Calculated properties

| Formula | Symmetry | Case | Method | Result |
|---|---|---|---|---|
| Ho5Pt2Te2 | Cmce | - | DFT-r2SCAN | mean atomic volume 26 Å3/atom |
| monoclinic SnGeTe2 | #6 | - | the study of doping limits (r2SCAN+rVV10, against HSE06's band edges) | n-type pinning energy below the CBM 0.57 eV; p-type doping limit above the VBM -0.74 eV; lower of the n-type and p-type doping limits -0.74 eV |
| FeCo4 | I4/m | (310) surface | RPBE | H adsorption energy (RPBE) -0.41 eV; Cl adsorption energy (RPBE) -1.27 eV; hydrogen adsorption energy minus chlorine adsorption energy calculated with the RPBE functional 0.86 eV |
| tetragonal Ti4CaBa3O12 | #107 | - | r2SCAN+rVV10 | formation enthalpy -3.5 eV per atom |
| Lu2ZrO5 | P-1 | - | DFT-r2SCAN | mean atomic volume 13 Å3/atom |
| Y3GaN2 | P63/mmc | - | DFT (LDA) | shear elastic modulus 71 GPa; E 178 GPa |
| tetragonal Hf8N5 | #115 | (201) slab | DFT-r2SCAN | specific surface energy 2.2 J m⁻² |
| triclinic IrHf7O16 | #1 | - | DFT-r2SCAN | mean atomic volume 11 Å3/atom |
| orthorhombic Nb2Hf3B6 | #65 | (131) slab | DFT-r2SCAN | vacuum work function 4.0 eV |
| orthorhombic PbRbAsO4 | #62 | - | DFT-r2SCAN | bulk modulus K 26 GPa |
| CaAs2O6 | P-31m | - | DD-r2SCANH with spin-orbit coupling | DD-r2SCANH minimum direct gap minus fundamental gap 0.29 eV |
| CrGe2 | P6222 | (0001) surface | DFT-r2SCAN | specific surface energy 0.8 J m⁻² |